Computed values

1. Al(N(CH3)2)(CH3)2 adsorbed on Mo(110): RPBE//rev-vdW-DF2 (remark: the same calculation in rev-vdW-DF2 missed its lab check on binding energies; some starts fell apart, so it may be short-lived) harmonic Gibbs free energy of adsorption at 10 Pa and 200 °C 0.59 eV, harmonic Gibbs free energy of adsorption at 10 Pa and 300 °C 0.90 eV, harmonic Gibbs free energy of adsorption at 10 Pa and 400 °C 1.20 eV
2. POF3 adsorbed on Ru(0001): rev-vdW-DF2 (remark: this method missed its lab check on binding energies; some starts fell apart, so it may be short-lived) harmonic Gibbs free energy of adsorption at 10 Pa and 200 °C 0.27 eV, harmonic Gibbs free energy of adsorption at 10 Pa and 300 °C 0.52 eV, harmonic Gibbs free energy of adsorption at 10 Pa and 400 °C 0.76 eV